Calculated properties

DFT-r2SCAN run on hexagonal GeO2, Er on Ge's site (remark: this charge state isn't settled) finished: minimum Er–O interatomic distance in charge state -1 = 2.09 Å, Δr(Er) from the lattice site, q = -1 = 0.24 Å
DD-RSH-CAM run on orthorhombic perovskite lead(II) zirconate (Pbam), Er substitutional on Pb, on the 4h site with 8 O neighbours at a mean 2.73 Å (remark: this charge state isn't settled) finished: minimum Er–O interatomic distance in charge state +1 = 2.29 Å, Δr(Er) from the lattice site, q = +1 = 0.11 Å, minimum Er–O interatomic distance in charge state -1 = 2.26 Å, Δr(Er) from the lattice site, q = -1 = 0.23 Å
DFT-r2SCAN run on rhombohedral ordered PbZr₀.₅Ti₀.₅O₃ (#160), substitutional Er on the Pb site, on the 3a site with 9 O neighbours at a mean 2.77 Å finished: minimum Er–O interatomic distance in charge state +1 = 2.19 Å, Δr(Er) from the lattice site, q = +1 = 0.45 Å, minimum Er–O interatomic distance in charge state 0 = 2.20 Å, Δr(Er) from the lattice site, q = 0 = 0.43 Å
DFT-HSE06 run on HZO (P2_1, #4), Er_Zr center, ordered alloy finished: minimum Er–O interatomic distance in charge state +1 = 2.20 Å, Δr(Er) from the lattice site, q = +1 = 0.08 Å, minimum Er–O interatomic distance in charge state -1 = 2.16 Å, Δr(Er) from the lattice site, q = -1 = 0.03 Å